At the TPSS level, orthorhombic Pb3Ge5 (#38) shows a density of states within about 0.2 eV of the Fermi level of 0.195 states/eV per atom. According to PBEsol, tetragonal AlGa2CuLa (#119) has a density of states within about 0.2 eV of the Fermi level of 0.262 states/eV per atom, a shear modulus (Hill average) of 51.85 GPa, a Young's modulus (Hill average) of 130.6 GPa, an elastic constant C11 of 151.4 GPa, an elastic constant C12 of 47.96 GPa and an elastic constant C13 of 67.82 GPa. At the SCAN level, tetragonal W7Ta (#123) (remark: doubtful) shows a density of states within about 0.2 eV of the Fermi level of 0.338 states/eV per atom. According to HSE06, tetragonal NiCaSiGe2 (#107) has a density of states within about 0.2 eV of the Fermi level of 0.261 states/eV per atom. According to PBEsol, orthorhombic Nb2WTaP4 (#42) has a density of states within about 0.2 eV of the Fermi level of 0.315 states/eV per atom, a shear modulus (Hill average) of 137.8 GPa, a Young's modulus (Hill average) of 341.2 GPa, a Poisson's ratio (Hill average) of 0.238, a longitudinal speed of sound in a polycrystal of 6.593 km/s and a transverse speed of sound in a polycrystal of 3.864 km/s. According to rVV10, 2H-TaSe2 (#194) (applied [1-100]–[0001] shear of +2.25%) has a density of states within about 0.2 eV of the Fermi level of 0.866 states/eV per atom, an energy relative to the unstrained cell of 0.256 meV/atom and a shear stress of 0.158 GPa. At the optB88-vdW level, monoclinic TiHfTe4 (#10) shows a density of states within about 0.2 eV of the Fermi level of 0.374 states/eV per atom, a shear modulus (Hill average) of 18.39 GPa, a Young's modulus (Hill average) of 45.72 GPa and a Poisson's ratio (Hill average) of 0.243. At the HSE06 level, trigonal Cd3Ir2 (#164) (constrained to the Ir2In3 lattice) shows a density of states within about 0.2 eV of the Fermi level of 0.383 states/eV per atom. At the LAK level, tetragonal Hf2CB (#141) (constrained to the Hf2CN lattice) shows a density of states within about 0.2 eV of the Fermi level of 0.292 states/eV per atom. According to HSE06, hexagonal YCuGe (#186) (constrained to the CuYSn lattice) has a density of states within about 0.2 eV of the Fermi level of 0.095 states/eV per atom. At the r2SCAN level, trigonal W2C (#162) shows a density of states within about 0.2 eV of the Fermi level of 0.551 states/eV per atom. At the vdW-DF-cx level, trigonal Al2HfTi3C2 (#156) shows a density of states within about 0.2 eV of the Fermi level of 0.339 states/eV per atom. According to AM05, cubic WFePb2O6 (#225) has a density of states within about 0.2 eV of the Fermi level of 0.233 states/eV per atom, a spin polarisation near the Fermi level of -100 % and a largest spin moment on one atom of 3.683 μB. At the AM05 level, tetragonal Ti4P5 (#87) shows a density of states within about 0.2 eV of the Fermi level of 0.407 states/eV per atom. According to LAK, β-MoB (#63) (+1% equibiaxial strain in (010), other strain components zero) has a density of states within about 0.2 eV of the Fermi level of 0.433 states/eV per atom, a mean Fermi velocity of 5.907 10⁵ m/s, an energy relative to the unstrained cell of 4.360 meV/atom and a mean in-plane stress, positive in tension of 6.705 GPa. At the LDA level, trigonal Ga2InPd2Sc (#164) shows a density of states within about 0.2 eV of the Fermi level of 0.504 states/eV per atom.